Computed values

Formula, Symmetry, Method, Result
tetragonal Ba24CrSi7O40, No. 119, r2SCAN0, volumetric mass density 5.83 g/cm³; decomposition energy ΔEd (compound minus competing phases) 1 meV atom⁻¹
hexagonal Pd5GeSb, No. 173, r2SCAN+rVV10, volumetric mass density 10.83 g/cm³; decomposition energy ΔEd (compound minus competing phases) 25 meV atom⁻¹; cohesive energy (E_coh) 4.61 eV atom⁻¹; electronic density of states at the Fermi level N(EF) 0.43 per eV per atom
MnSn2O6, P42/mnm, r2SCAN+U+rVV10, volumetric mass density 6.48 g/cm³; decomposition energy ΔEd (compound minus competing phases) 41 meV atom⁻¹
monoclinic TaNb2W8, No. 12, DFT-r2SCAN, volumetric mass density 16.95 g/cm³; decomposition energy ΔEd (compound minus competing phases) 13 meV atom⁻¹; cohesive energy (E_coh) 7.75 eV atom⁻¹; electronic density of states at the Fermi level N(EF) 0.37 per eV per atom